{"compound": "SmSI-type hafnium nitride chloride", "system": "electron carriers", "method": "r²SCAN+SOC", "maximum power factor divided by relaxation time at 300 K [×10¹⁰ W/(m K² s)]": 13, "maximum power factor divided by relaxation time at 600 K [×10¹⁰ W/(m K² s)]": 27, "maximum power factor divided by relaxation time at 900 K [×10¹⁰ W/(m K² s)]": 39}
{"compound": "Li3DySb2", "space_group": "P-3m1, no. 164", "system": "p-type transport", "method": "r²SCAN+SOC", "remark": "The undoped crystal's own electrons and holes change the coefficient by 10 μV/K or more up to 10¹⁹ per cm³ at 300 K, up to 10²⁰ at 600 K and up to 10²⁰ at 900 K, and the second set's often at heavier doping and lower temperature too. Those values, of which some even have their sign reversed, hang on the overlap, and on giving electrons and holes the same relaxation time. r2SCAN can close a real gap. In the DFT code and without spin-orbit coupling, HSE06 gives these bands a gap of 0.12 eV", "maximum power factor divided by relaxation time at 300 K [×10¹⁰ W/(m K² s)]": 2.5, "maximum power factor divided by relaxation time at 600 K [×10¹⁰ W/(m K² s)]": 9.4, "maximum power factor divided by relaxation time at 900 K [×10¹⁰ W/(m K² s)]": 21}